Simulation summary

At the r2SCAN (on a learned potential's structures, which DFT didn't relax again where its forces were small, with any size correction from that potential's own relaxations) level, the magnesium zirconium oxide MgZrO3 (R3c) shows a 3D migration barrier of interstitial H of 0.7 eV.

According to r2SCAN (on a learned potential's structures, which DFT didn't relax again where its forces were small, with any size correction from that potential's own relaxations), the praseodymium niobium oxide PrNbO4 (C2/c) has a 3D migration barrier of interstitial H of 0.76 eV.

At the r2SCAN+U (on a learned potential's structures, which DFT didn't relax again where its forces were small, with any size correction from that potential's own relaxations) level, scheelite-type ScVO4 (ion: H, by: interstitial, directions: 3) (remark: here with no correction for the supercell's size) shows a 3D migration barrier of interstitial H of 0.58 eV.

At the r2SCAN (on a learned potential's structures, which DFT didn't relax again where its forces were small, with any size correction from that potential's own relaxations) level, the praseodymium protactinium oxide PrPaO4 (C2/m) shows a 3D migration barrier of interstitial H of 0.41 eV.

At the r2SCAN+U (on a learned potential's structures, which DFT didn't relax again where its forces were small, with any size correction from that potential's own relaxations) level, alpha-Fe2O3 (R-3c) (ion: H, by: interstitial, directions: 3) shows a 3D migration barrier of interstitial H of 0.68 eV.

According to r2SCAN+U (on a learned potential's structures, which DFT didn't relax again where its forces were small, with any size correction from that potential's own relaxations), Ac4FeAl3O12 (Im-3m) (ion: H, by: interstitial, directions: 3) (remark: here with no correction for the supercell's size) has a 3D migration barrier of interstitial H of 0.22 eV.

According to r2SCAN (on a learned potential's structures, which DFT didn't relax again where its forces were small, with any size correction from that potential's own relaxations), the tin tantalum oxide Sn3Ta4O16 (I-43m) (ion: H, by: interstitial, directions: 3) has a 3D migration barrier of interstitial H of 0.76 eV.

According to r2SCAN (on a learned potential's structures, which DFT didn't relax again where its forces were small, with any size correction from that potential's own relaxations), La2MgGeO6 (R-3) (ion: H, by: interstitial, directions: 3) has a 3D migration barrier of interstitial H of 0.47 eV.